Simulation summary

Compound; Space group; System; Method; Remark; Result
epsilon-Ti2N; P42/mnm; -; DFT (LDA); -; density of states within about 0.2 eV of the Fermi level 0.480 states/eV per atom
SrNiSeO₆; P312, trigonal; at a pressure of 4 GPa; B3PW91; -; calculated smallest direct gap 3.393 eV
Na₂Cd₂SSe₂; C2/m, monoclinic; -; DFT-PBEsol; -; formation energy -0.78 eV/atom
Cd₂Mg₂ZnSe₅; R3m, rhombohedral; -; Hartree-Fock; -; calculated band gap 7.88 eV
Bi₂S₂BrI; Pmm2, orthorhombic; -; r2SCAN+D4; -; volume 33.4 Å³/atom
SrCaTi₂F₁₀; C2, monoclinic; -; DFT (LDA); -; magnetic moment 0.14 μB/atom
Pt₂CuAl₂; P3m1, trigonal; -; DFT-r2SCAN; -; resistivity times mean free path, ρλ (along c) 15.68 10⁻¹⁶ Ω m²
Zn2SnO4; Cmmm; -; RPA@r2SCAN; -; formation energy -1.77 eV/atom
La6N2O2Se3S; Cm; -; DFT-PBEsol; -; electron effective mass 0.87 m_e
Mg2PdAl; P63/mmc; -; DFT-PBEsol; without LO-TO splitting; highest zone-center phonon 323 cm-1
CaCo₂Ge₂; I4/mmm, tetragonal; -; LAK; -; density of states within about 0.2 eV of the Fermi level 0.339 states/eV per atom
Mg₆CdZnTe₈; P4/mmm, tetragonal; -; MACE-MPA-0 (machine-learned potential); -; lowest optical phonon at the zone centre (negative if imaginary) -54.24 cm⁻¹
WTiSiGe₃; Amm2, orthorhombic; -; DFT-r2SCAN; -; calculated band gap 0.00 eV
RbHgGaF₆; P312, trigonal; -; N12; -; lowest optical phonon at the zone centre (negative if imaginary) 50.23 cm⁻¹
Nb₃Co₄Zn; R3̄m, rhombohedral; -; r2SCAN+rVV10; -; "density of states within about 0.2 eV of the Fermi level 0.460 states/eV per atom; spin polarisation near the Fermi level 88.85 %; largest spin moment on one atom 1.522 μB"
PtPd₄Bi; C2/m, monoclinic; -; optB86b-vdW; -; volume 16.5 Å³/atom
Sc₂CuIn; P4/mmm, tetragonal; at a pressure of 1 GPa; DFT (LDA); -; "density of states within about 0.2 eV of the Fermi level 0.864 states/eV per atom; mean Fermi velocity 2.825 10⁵ m/s"
Mg₄LaZn₃; P4/mmm, tetragonal; -; DFT-r2SCAN; -; density of states within about 0.2 eV of the Fermi level 0.647 states/eV per atom
Ti2VSi2; P4/mbm; -; DFT-r2SCAN; without LO-TO splitting; highest zone-center phonon 492 cm-1
SnGeSTe; Pm, monoclinic; biaxially strained by +0.5% in the (100) plane; optB86b-vdW; -; volume 28.1 Å³/atom
In₆P₅Sb; P3m1, trigonal; -; GFN1-xTB (tight binding); without LO-TO splitting; highest zone-center phonon 352 cm-1
Li₄Cu; I4/mmm, tetragonal; -; DFT-PBEsol; -; bulk modulus 21 GPa
LaSbS₂F₂; Pmn2₁, orthorhombic; -; SevenNet-l3i5+D3(BJ) (machine-learned potential); -; lowest optical phonon at the zone centre (negative if imaginary) -88.81 cm⁻¹
Ga₆P₂As₃Sb; P4̄m2, tetragonal; +3% equibiaxial strain in (001), other strain components zero; DFT-HSE06; without LO-TO splitting; highest zone-center phonon 340 cm-1